At the PET-OMat-S (machine-learned potential) level, a neutral Rb vacancy in RbK3Au2P2 (Pm) (32-atom cell, from the pure elements) shows a formation energy of 0.61 eV.
According to rVV10, a sheet of TiMn2S6 (C2/m) (2 layers) has a magnetic moment of 0.65 μB per atom.
At the r²SCAN level, neutral Pt on the Zn site (Pt_{Zn}) in RhPt2Zn (I4/mmm, tetragonal) (32-atom cell) shows a density of states within about 0.4 eV of the Fermi level of 0.779 states/eV per atom, a spin polarisation near the Fermi level of 8.63 %, a net spin moment of the cell of 9.924 μB and a largest spin moment on one atom of 0.830 μB.
According to HISS, Ag2GaS3(010) surface (Cc, monoclinic) (6.0 Å film) has a work function of 7.05 eV.
According to PET-OMat-S (machine-learned potential), an Au substitutional on Cu (Au_{Cu}) in CuAsO4 (I-4, tetragonal) (1 in 4) has a substitution energy of 0.67 eV.
At the GGA-PBEsol level, InNiSb (F-43m, cubic) shows a density of states within about 0.2 eV of the Fermi level of 0.365 states/eV per atom, a mean Fermi velocity of 7.487 10⁵ m/s, a shear modulus (Hill average) of 37.45 GPa, a Young's modulus (Hill average) of 99.43 GPa, an elastic constant C11 of 157.5 GPa and an elastic constant C12 of 65.47 GPa.
According to r²SCAN, Ca3Ag2Zn(101) surface (P4/mmm, tetragonal) (10.3 Å film) has a surface energy of 0.83 J/m².
According to DFT-LDA, Cs2Ga2As2O(110) surface (C2/m, monoclinic) (11.4 Å film) has a calculated band gap of 1.06 eV.